CaIn2Sn2 in P-3m1 by r2SCAN meta-GGA → density of electronic states g(E) within roughly 0.2 eV on either side of the Fermi level 0.216 states/eV per atom, direction-averaged Drude plasma frequency 2.827 eV, intraband plasma energy for polarisation parallel to the basal plane 3.164 eV, c-axis Drude plasma frequency 1.988 eV, orientationally averaged ρλ figure of merit 42.89 10⁻¹⁶ Ω m², (ρλ)_ab 34.96 10⁻¹⁶ Ω m²
monoclinic ordered Hf<sub>0.5</sub>Ti<sub>0.5</sub>NbC<sub>2</sub> in P2/m by HSE06 hybrid DFT → density of electronic states g(E) within roughly 0.2 eV on either side of the Fermi level 0.258 states/eV per atom